DFT results

- interstitial O near the a-Hf0.5Zr0.5O2/a-SiO2 interface, located 4.0 Å from interface 1 within a-Hf0.5Zr0.5O2, at q = +2 bonded to 3 Hf + 1 O, at q = -2 bonded to 1 Hf + 1 Si: HISS (remark: one site in one model; a metastable level in HSE06; includes a wider rearrangement of the stack; the defect moves or rebonds away from this site; not converged with the cell's size; the same calculation in HSE06 missed its lab check) (+2/+1) charge transition level above the a-Hf0.5Zr0.5O2 VBM 1.09 eV